First-principles data

Q: What does DFT (PBEsol) give for CsMgN3O6 (R3)?
A: The computed VBM–CBM gap is 2.72 eV.

Task: estimate the HSEsol result for Ca1 Ga1 Mg1 Sr1 (F-43m).
Answer: computed VBM–CBM gap 0.00 eV

Task: estimate the DFT (PBEsol) result for In3BP3As (Amm2) (remark: doubtful: the gap is so narrow that the bands may be crossed or inverted).
Answer: computed VBM–CBM gap 0.11 eV

Q: What does PBEsol+SOC give for KErS2 (R-3m) (remark: not the ground state)?
A: The computed VBM–CBM gap is 0.00 eV.

Task: estimate the DFT (PBEsol) result for Ag1 Hf2 Nb1 (P4/mmm).
Answer: computed VBM–CBM gap 0.00 eV

Experimentally, unstrained Sb2S3 (Pnma) has a band gap of 1.63 eV (300 K, direct).
Q: What does PBEsol0 give for stibnite Sb2S3 (Pnma) (-1% uniaxial strain along [001])?
A: The computed VBM–CBM gap is 2.58 eV.

Q: What does HSE06 hybrid DFT give for Al7 N3 Sb4 (R3) (in the Ga7N3Sb4 lattice)?
A: The computed VBM–CBM gap is 1.24 eV.

Q: What does HSE06 hybrid DFT give for Ba1 Ca3 O4 (Pm-3m)?
A: The computed VBM–CBM gap is 3.73 eV.

Q: What does HSE06 hybrid DFT give for Ru2 Si1 Zr1 (Fm-3m) (-3% uniaxial deformation along [001], cell otherwise fixed)?
A: The computed VBM–CBM gap is 0.65 eV.

Q: What does SOGGA give for Ge2 Ni1 Pd2 Ru1 (P-4m2)?
A: The computed VBM–CBM gap is 0.00 eV.

Q: What does HSE06 hybrid DFT give for Al2 In1 N4 Sc1 (C2/m)?
A: The computed VBM–CBM gap is 3.20 eV.

Q: What does r2SCAN meta-GGA give for Mg1 S1 Se2 Zn2 (P3m1) (in the MgCd2SSe2 lattice)?
A: The computed VBM–CBM gap is 1.07 eV.

When unstrained Al2O3 (α, R-3c) is measured, the band gap is 8.8 eV (300 K).
Task: estimate the HSE06 hybrid DFT result for alumina (Al2O3) (P6_3/mmc) (in the Ga2O3 lattice).
Answer: computed VBM–CBM gap 5.03 eV

Q: What does DD-r²SCANH give for C1 Cu1 N1 Te1 (R3m)?
A: The computed VBM–CBM gap is 2.76 eV.

Task: estimate the rev-vdW-DF2 result for O2 S2 Sb4 Se1 Te1 (Cm).
Answer: computed VBM–CBM gap 0.66 eV

Task: estimate the HSE06 hybrid DFT result for Cl6 Na2 Pb1 Sn1 (R3) (-3% [0001] uniaxial strain).
Answer: computed VBM–CBM gap 4.35 eV